Simulation summary

- Sr₄Ir₂CdIn₃ (space group Cm): r2SCAN+SOC (remark: doubtful: it includes the strain energy of another functional's geometry) enthalpy of formation -0.42 eV per atom
- La₃AlTl₃Sn₂ (space group Cm): GGA-PBEsol enthalpy of formation -0.51 eV per atom
- IrRu₃Cu₂ (space group P-3m1): HSE enthalpy of formation 0.17 eV per atom
- Cr₂Co₃Ni₃ (space group Fmmm): vdW-DF-cx (remark: doubtful: it includes the strain energy of another functional's geometry) enthalpy of formation 0.00 eV per atom